Simulation summary

Formula	Space group	System	Theory	Result
bixbyite dysprosium sesquioxide	-	Ar$_{\mathrm{i}}$ center	r2SCAN	Bader charge on Ar for defect charge state q = 0 -0.04 e; Bader charge on Ar for defect charge state q = -1 -0.05 e
Ga$_{7}$AlAs$_{8}$	F$\bar{4}$3m, cubic	Ar$_{\mathrm{i}}$ center, ordered alloy	r2SCAN	Bader charge on Ar for defect charge state q = 0 -0.19 e
MgZn$_{7}$Se$_{8}$	F$\bar{4}$3m, cubic	Ar$_{\mathrm{i}}$ center, ordered alloy	r2SCAN	Bader charge on Ar for defect charge state q = 0 -0.14 e